DFT results

With DFT-r2SCAN, we obtain for Cl_Si at the coincidence interface of tetragonal MoSi$_{2}$(110) with TiN(001) (lowest-energy site, one solute atom per 1.06 nm², 6:12 surface unit cell match, twist angle 1.7°, TiN strain 2.7% and -3.8%) (remark: an idealized interface, with no sites tried inside the TiN) a shortest Cl-Ti distance from the solute of 2.37 angstrom, a shortest Cl-Mo distance from the solute of 2.52 angstrom, a shortest Cl-Si distance from the solute of 2.62 angstrom, a shortest Cl-N distance from the solute of 2.96 angstrom, a net atomic charge of the Cl solute (Bader) of -0.71 e and a V$_{Voronoi}$ of the Cl solute of 15.3 Å3.